First-principles data

| crystal | symmetry | system | method | remark | result |
|---|---|---|---|---|---|
| trigonal V2W7 | P-3m1, No. 164 | (10-10) face, 15.2 Å slab | PBEsol | - | workfunction 4.24 eV |
| monoclinic Ni7Zn3 | C2/m, No. 12 | (110) face, 10.3 Å slab | r2SCAN | - | magnetization M 0.31 Bohr magnetons per atom |
| rhombohedral NbS2H | R3m, No. 160 | two-dimensional crystal, 4-layer | LDA | - | energy of cleavage 0.30 J/m² |
| monoclinic PbBi2Te3Se | Pm, No. 6 | - | mBEEF | doubtful: it includes the strain energy of another functional's geometry | alloy formation enthalpy from the R-3m parent compounds PbBi2Te4 and PbBi2Se4 7.736 meV/atom |
| tetragonal Zr4CoAg | P4/mmm, No. 123 | (110) face, 9.0 Å slab | r2SCAN | - | calculated band gap 0.00 eV |
| orthorhombic Y6Rh5Ga | Immm, No. 71 | (001) face, 21.7 Å slab | rev-vdW-DF2 | - | workfunction 3.58 eV |
| trigonal MgCd3STe3 | P3m1, No. 156 | - | PET-MAD-S 1.6 (machine-learned potential) | - | enthalpy of formation -0.77 eV per atom |
| hexagonal SiO2 | P6322, No. 182 | substitutional Cu on the Si site (CuSi), 1 out of 12 | HSE06 | - | energy of substitution 11.73 eV |